Calculated properties

PET-OMat, by heating in classical dynamics run on lithium mercury manganese selenide Li₄Hg₂₉Mn₂Se₃₂ (No. 35), temperature: 1200 finished: lowest temperature at which the thermally averaged structure changes symmetry on heating in MD with a foundation-model potential = 412 K